Calculated properties

formula  case  functional  potential energy gain after 9.44 fs [eV]  potential energy gain after 19.54 fs [eV]  potential energy gain after 32.53 fs [eV]  potential energy gain after 47.57 fs [eV]  potential energy gain after 65.17 fs [eV]  potential energy gain after 84.97 fs [eV]
Si(100)-(2×1), with one OH and one H on each dimer, and every OH on the same side of the row, then modified (OH replaced by Cl: 3.4 per nm²)  recoil ejection of SiCl from the surface, kick along the outward normal to the group SiCl as a whole, which has 3 Si-Si bonds to the surface and whose Si lies 1.95 Å below the highest atom, 1.18 nm² cell at 0 K, one trajectory after a recoil of 10.19 eV  r2SCAN molecular dynamics  0.97  2.86  4.93  6.16  6.93  7.21